Computed values

SiO₂ in P6₃22, bismuth atom occupying a silicon lattice site, 1 in 12 by LDA (remark: doubtful: it includes the strain energy of another functional's geometry) → substitutional energy 7.39 eV
ordered Ga₁.₅Al₀.₅O₃ in R3, cadmium atom occupying an aluminum lattice site, 1 in 4 by PW91 (remark: doubtful: it includes the strain energy of another functional's geometry) → substitutional energy 7.25 eV